Simulation summary

compound & symmetry & system & method & AMSET electron mobility along the second-best axis at 600 K [cm²/Vs] & Fröhlich scattering fraction for electrons in the impurity-free crystal at 600 K [%] & Fröhlich scattering rate for electrons in the pristine material at 600 K [per ps] & AMSET carrier mobility at an n-type doping level of 10¹⁹ cm⁻³ and T = 600 K [cm²/Vs] & electrical conductivity σ calculated with AMSET for 10¹⁹ cm⁻³ electron doping at 600 K [S/cm] & (S²σ)_max along the best-performing axis (n-type, T = 600 K, AMSET) [μW/(cm K²)] \\
\hline
Cu$_{2}$CdSiTe$_{2}$Se$_{2}$ & Fmm2 & temperature: 600, carriers: electrons, doping: 19 & r2SCAN meta-GGA & 186 & 92 & 43.4 & 134 & 214 & 16.3 \\